HSE06 on r²SCAN geometries run on amorphous In-Ga-O with In:Ga = 1:2, O atom (bonded to 1 In and 2 Ga at 1.97 to 2.11 Å), quenched, defect-free, sample ID 3 (remark: such values missed their lab check; a learned potential made the glass) finished: ¹⁷O quadrupolar coupling constant C_Q = 3.90 MHz
rev-vdW-DF2 on r²SCAN+rVV10 geometries run on borophosphosilicate glass with a 3:2:14 molar ratio of boron to phosphorus to silicon (model composition Si28B6P4O75), reaction Si-O + HCl → Si-Cl + H-O of one molecule with one Si-O bond, on average for 3 bonds taken as representative (remark: barely checked against measurements; the glass is a bond-switching model; probably about 0.2 eV too low, to judge by coupled cluster on molecules; at some sites the attacked bond doesn't fully break) finished: ETS (vs. free gas + empty glass) = 1.59 eV, barrier to reaction from the molecule's energetically most favourable state beside the bond = 1.91 eV
RPBE//r²SCAN+rVV10 run on Si(100)-(2×1), with one F on each dimer atom, etch step (*Si)2SiF2 + Br2(g) → (*Si)SiBrF2 + *SiBr (Br2 breaking the Si-Si back bond; once the site has reacted with 1 F2), 1.18 nm² cell (remark: r2SCAN+rVV10 missed its lab check on barriers; a lower path may exist) finished: Ea (from the adsorbed state) = 0.81 eV, transition-state energy relative to the separated reactants = 1.00 eV, Ea,rev = 1.01 eV, overall activation barrier ΔE‡ (largest uphill difference between any state and a subsequent one) = 1.00 eV
r²SCAN+rVV10 run on TSA adsorbed on bare GaN(10-10), intact molecule, surface coverage 1.01 nm^-2 (remark: not checked against measurements; at best metastable, as a reacted form is lower in r2SCAN+rVV10) finished: adsorption energy, defined as E(adsorbate/surface) − E(surface) − E(free adsorbate) = -1.17 eV
r²SCAN on HSE06 geometries run on zinc-blende InP (F-43m), H_i–V_P center, charge +1, spin 1/2, about Cs symmetry, nucleus: In with 4 P at 2.55 to 2.56 Å, 4.23 Å from the atom with the most spin, mean of 2 alike (remark: this charge is never the stable one; the isotropic part lacks core polarization; in a test radical the isotropic part was over 25% off the all-electron value) finished: ¹¹⁵In isotropic hyperfine constant = 139 MHz, ¹¹⁵In anisotropic HF coupling A_aniso (A∥ = A_iso + 2A_aniso) = 7.97 MHz
rev-vdW-DF2 run on rutile TiO2, clean (110) surface, ordered monolayer of the carboxylic acid C11H5F17O2 (R-COOH → RCOO* + H*, R = 1H,1H,2H,2H-perfluorodecyl, H* on a surface anion), 3.49 molecules/nm², 2 per cell (remark: this kind of calculation missed its lab check; sensitive to the slab's thickness; such changes were mostly too negative; protons moved, so the layer isn't quite the equation's product) finished: ΔWF upon coating (vacuum-level offset, band bending not included) = 0.21 eV
r2SCAN run on TiSi2 (Fddd), free-standing 3.09 nm thick (010) film, with a the shortest axis and c the longest, 45 atomic layers, both faces Si-terminated and cut 0.72 Å above the next Ti layer, 300 K, current along [10-1] (remark: not checked against measurements) finished: ballistic Landauer conductance per unit width at μ − EF = -0.2 eV = 20.3 G₀/nm, ballistic Landauer conductance per unit width at μ − EF = -0.1 eV = 20.2 G₀/nm, ballistic Landauer conductance per unit width at μ − EF = +0.1 eV = 17.8 G₀/nm, ballistic Landauer conductance per unit width at μ − EF = +0.2 eV = 16.7 G₀/nm
harmonic transition-state theory on RPBE//rev-vdW-DF2 run on conversion of surface-bound cyclo[CCH2CHCHCCH2CHCH] to cyclo[CCH2CHCHCCHCHCH] by O adatoms, with OH* as co-product, on Rh(100) (remark: a lower path, on which other bonds change too, may exist) finished: log10 of the forward rate coefficient in s⁻¹ per surface site at 200 °C, for unit coverages of the reactants = 2.6, log10 of the forward rate coefficient in s⁻¹ per surface site at 300 °C, for unit coverages of the reactants = 4.4, log10 of the forward rate coefficient in s⁻¹ per surface site at 400 °C, for unit coverages of the reactants = 5.7, base-10 logarithm of the per-site reverse rate constant in s⁻¹ at 300 °C and unit coverages = 2.7